Simulation summary

compound  space group  case  theory  remark  result
Hf₂Ti₄In₃  No. 12  neutral Hf antisite on the Ti site (next to 1 Hf, 6 In and 5 Ti), 27-atom cell  r²SCAN+SOC  -  density of states within about 0.4 eV of the Fermi level 0.856 states/eV per atom
Rh₃Pt₅  No. 5  neutral Rh antisite on the Pt site (next to 4 Pt and 8 Rh), 32-atom cell  r2SCAN meta-GGA  -  density of states within about 0.4 eV of the Fermi level 1.524 states/eV per atom
scandium monoantimonide  No. 194  -  r²SCAN+SOC  doubtful  density of states within about 0.4 eV of the Fermi level 0.183 states/eV per atom
Ti₄C₃N  No. 221  substitutional O impurity at the N site, 1 in 4  DFT-LDA  -  density of states within about 0.4 eV of the Fermi level 0.267 states/eV per atom
Hf₄Ir₃Zn  No. 139  -  r²SCAN+SOC  -  density of states within about 0.4 eV of the Fermi level 0.508 states/eV per atom
Pt₃Cu₂  No. 83  neutral Cu-site vacancy, 30-atom cell  HSEsol  -  density of states within about 0.4 eV of the Fermi level 0.594 states/eV per atom
Sn₄S₃Se₃Te₂  No. 6  substitutional P impurity at the S site (site 3 of 3), 1 in 6  rVV10  -  density of states within about 0.4 eV of the Fermi level 0.325 states/eV per atom
SrCo₂O₃  No. 65  -  r2SCAN meta-GGA  -  density of states within about 0.4 eV of the Fermi level 0.402 states/eV per atom; spin polarisation near the Fermi level -52.31 %; largest spin moment on one atom 1.157 μB
CsCl-type rhodium aluminide  -  -  HSEsol  -  density of states within about 0.4 eV of the Fermi level 0.195 states/eV per atom
Pd₅Ni  No. 12  -  DFT (PBEsol)  -  density of states within about 0.4 eV of the Fermi level 1.546 states/eV per atom; spin polarisation near the Fermi level -35.82 %; shear modulus (Hill average) 67.26 GPa; Young's modulus (Hill average) 181.8 GPa; largest spin moment on one atom 0.972 μB; Poisson's ratio (Hill average) 0.351
Au₇AgIn₂Sn₂  No. 12  substitutional Al impurity at the Sn site, 1 in 4  r²SCAN+SOC  doubtful  density of states within about 0.4 eV of the Fermi level 0.357 states/eV per atom
SrZrPd₂  No. 123  -  HSE06 hybrid DFT  -  density of states within about 0.4 eV of the Fermi level 0.494 states/eV per atom
In₄AlPSb₄  No. 160  neutral Sb-site vacancy (site 3 of 4), 30-atom cell  optPBE-vdW  -  density of states within about 0.4 eV of the Fermi level 0.157 states/eV per atom
TaW₃S₅Se₃  No. 1  neutral Se-site vacancy (site 1 of 3), 24-atom cell  HISS  -  density of states within about 0.4 eV of the Fermi level 0.184 states/eV per atom
Ta₄AlC₃ MAX phase  -  substitutional Mg impurity at the Ta site (6-fold site), 4.17% Mg  EV93  -  density of states within about 0.4 eV of the Fermi level 0.252 states/eV per atom
WVS4  P-3m1  Cr substituting for V, 1 in 6  HSE06+D3(BJ)  -  density of states within about 0.4 eV of the Fermi level 0.083 states/eV per atom; spin polarisation near the Fermi level -63.52 %; net spin moment of the cell 4.904 μB; largest spin moment on one atom 2.416 μB
AgCuNiSn  No. 40  substitutional Pd impurity at the Cu site, 1 in 8  r²SCAN+SOC  -  density of states within about 0.4 eV of the Fermi level 0.417 states/eV per atom
Mn₆Co₆WGe₅  No. 8  close pair  DFT (PBEsol)  -  density of states within about 0.4 eV of the Fermi level 0.888 states/eV per atom; spin polarisation near the Fermi level -8.50 %; net spin moment of the cell 25.97 μB; largest spin moment on one atom 2.661 μB; interaction energy of the pair (negative for attraction) -0.521 eV
AuCu₅Sn₅Bi  No. 1  neutral Cu antisite on the Sn site (site 2 of 5), 24-atom cell  r²SCAN+SOC  -  density of states within about 0.4 eV of the Fermi level 0.347 states/eV per atom
Au₅InGe  No. 123  substitutional Si impurity at the In site, 1 in 4  HSE06 hybrid DFT  -  density of states within about 0.4 eV of the Fermi level 0.259 states/eV per atom
HfSnS₂Te₂  No. 164  neutral S-site vacancy, 24-atom cell  HSE12s  -  density of states within about 0.4 eV of the Fermi level 0.148 states/eV per atom
SrMg₈Zn₄  No. 12  neutral Zn antisite on the Mg site (12-fold site), 26-atom cell  optB88-vdW  doubtful  density of states within about 0.4 eV of the Fermi level 0.354 states/eV per atom
Sc₃ZrGa₁₂  No. 123  neutral Ga-site vacancy (site 3 of 5), 32-atom cell  DFT (PBEsol)  -  density of states within about 0.4 eV of the Fermi level 0.362 states/eV per atom
Ti₂PdCu₂Zn₂  No. 166  neutral Zn antisite on the Pd site, 28-atom cell  HISS  -  density of states within about 0.4 eV of the Fermi level 0.282 states/eV per atom; spin polarisation near the Fermi level 2.78 %; net spin moment of the cell 5.553 μB; largest spin moment on one atom 0.599 μB